4-layer MoS2 slab with stacking order AbA-BcB-AbA-BaB, site order: bottom to top, uppercase = anion | DFT (LDA) (remark: not checked against measurements) | Ev vs. top-surface vacuum level: -5.402 eV | CBM energy referenced to the top-surface vacuum level: -4.562 eV
5-layer stack of BN in Ab Ca Ab Ba Ac stacking, site order: bottom to top, uppercase = anion | rev-vdW-DF2 (remark: not checked against measurements) | Ev vs. top-surface vacuum level: -5.809 eV | CBM energy referenced to the top-surface vacuum level: -1.645 eV
R-type WS2 homobilayer with AbA BcB stacking, biaxial strain ε = +2%, site order: bottom to top, uppercase = anion | HSE06 on r²SCAN+rVV10 geometries (remark: not checked against measurements) | VBM at Γ relative to the vacuum level above: -5.634 eV | layer-resolved VBM weight (layer 1, numbered bottom to top): 46 % | layer-resolved VBM weight (layer 2, numbered bottom to top): 54 % | conduction band minimum at K relative to the top vacuum level: -4.251 eV | projected weight of the lowest-energy conduction band state on layer 1 from the bottom: 100 % | projected weight of the lowest-energy conduction band state on layer 2 from the bottom: 0.00 %
a 4-layer stack of WSe2 in AbA BcB AbA BcB stacking, sites lettered from the bottom, anions in capitals | rev-vdW-DF2 with spin-orbit coupling (remark: not checked against measurements) | VBM at Γ relative to the vacuum level above: -5.072 eV | layer-resolved VBM weight (layer 1, numbered bottom to top): 11 % | layer-resolved VBM weight (layer 2, numbered bottom to top): 44 % | layer-resolved VBM weight (layer 3, numbered bottom to top): 36 % | layer-resolved VBM weight (layer 4, numbered bottom to top): 9 % | conduction-band minimum (CBM) located 0.56 of the way from Γ to K, measured from the upper-surface vacuum level: -4.127 eV
3-layer stack of H-MoTe2 in AbA BcB AbA stacking, site order: bottom to top, uppercase = anion | rev-vdW-DF2 (remark: not checked against measurements) | Ev vs. top-surface vacuum level: -4.976 eV | CBM energy referenced to the top-surface vacuum level: -4.081 eV
AcBbA BcCaB-stacked α-In2Se3 bilayer with the fourfold-coordinated sides facing inward, 2 GPa out-of-plane compression, bottom-to-top site notation, anions capitalized | rev-vdW-DF2 with spin-orbit coupling (remark: not checked against measurements; a layer's own planes slip at some shifts, so it may keep its form only by symmetry) | VBM at Γ relative to the vacuum level above: -6.478 eV | layer-resolved VBM weight (layer 1, numbered bottom to top): 1 % | layer-resolved VBM weight (layer 2, numbered bottom to top): 99 % | zone-center conduction-band minimum (CBM) measured from the upper-surface vacuum level: -6.033 eV | projected weight of the lowest-energy conduction band state on layer 1 from the bottom: 46 % | projected weight of the lowest-energy conduction band state on layer 2 from the bottom: 54 %